{"formula": "CsAgI2", "sg": "I-42d, #122", "xc": "r2SCAN+rVV10", "density [g cm⁻³]": 5.03, "formation energy ΔE_cp relative to the most competing phases [meV atom⁻¹]": 30, "cohesive energy per atom [eV/atom]": 2.73}
{"formula": "Na2La2Fe2Cl3", "sg": "P-3m1, #164", "xc": "DFT (PBE)", "density [g cm⁻³]": 4.27, "formation energy ΔE_cp relative to the most competing phases [meV atom⁻¹]": 0, "cohesive energy per atom [eV/atom]": 3.96, "total DOS at the Fermi energy [per eV per atom]": 0.30}